Calculated properties

1. GaP, interstitial chlorine atom (Cl_{i}), in the energetically most favorable arrangement on its migration route: HSE06 (remark: a rival form or path lies close; not checked against measurements) isotropic elastic dipole in charge state -1 with the Fermi level at the VBM (positive for lattice expansion) 13.7 eV
2. InP, indium-site antimony (Sb_{In}), lowest-energy structure taken separately for each charge: r²SCAN isotropic elastic dipole in charge state +1 with the Fermi level at the VBM (positive for lattice expansion) 3.8 eV
3. MgO, magnesium-site rhodium (Rh_{Mg}), lowest-energy structure taken separately for each charge: r²SCAN (remark: the supercell may bias an open shell's anisotropy; not checked against measurements) isotropic elastic dipole in charge state -1 with the Fermi level at the VBM (positive for lattice expansion) 9.4 eV
4. Nb, phosphorus substitutional (P_{Nb}): r²SCAN (remark: the same calculation in PBEsol missed its lab check) triply degenerate eigenvalue of the elastic dipole tensor (> 0 for dilatation of the crystal) -7.8 eV
5. 3C-SiC (space group F-43m), interstitial Mo, in the lowest form on its migration path: HSE06 (remark: not checked against measurements) isotropic elastic dipole in charge state 0 (positive for lattice expansion) 26.5 eV
6. CaF2 (space group Fm-3m, cubic), oxygen–lanthanum defect pair (O_{F}–La_{Ca}), lowest-energy structure taken separately for each charge: DD-r²SCAN (remark: not checked against measurements) isotropic elastic dipole in charge state 0 (positive for lattice expansion) 6.5 eV
7. Si, selenium–gallium defect pair (Se_{Si}–Ga_{Si}), lowest-energy structure taken separately for each charge: DD-r²SCAN isotropic elastic dipole in charge state +1 with the Fermi level at the VBM (positive for lattice expansion) 4.8 eV
8. cubic BAs (space group F-43m, cubic), interstitial cobalt atom (Co_{i}), in the energetically most favorable arrangement on its migration route: PBEsol (remark: not checked against measurements) isotropic elastic dipole in charge state +1 with the Fermi level at the VBM (positive for lattice expansion) 8.0 eV
9. zinc-blende SiGe, silicon-site rhenium (Re_{Si}), atomically ordered alloy, global-minimum geometry for each charge state q: DD-r²SCAN (remark: not checked against measurements) isotropic elastic dipole in charge state +1 with the Fermi level at the VBM (positive for lattice expansion) 2.7 eV
10. alpha-Fe, nickel substitutional (Ni_{Fe}): PBEsol (remark: the same calculation in RPBE missed its lab check) triply degenerate eigenvalue of the elastic dipole tensor (> 0 for dilatation of the crystal) 1.6 eV
11. ZnSe, zinc-site manganese (Mn_{Zn}), lowest-energy structure taken separately for each charge: HSE06 (remark: not checked against measurements) isotropic elastic dipole in charge state 0 (positive for lattice expansion) 2.1 eV
12. GaSb, tellurium–beryllium defect pair (Te_{Sb}–Be_{Ga}), lowest-energy structure taken separately for each charge: r²SCAN (remark: not checked against measurements) isotropic elastic dipole in charge state 0 (positive for lattice expansion) -3.8 eV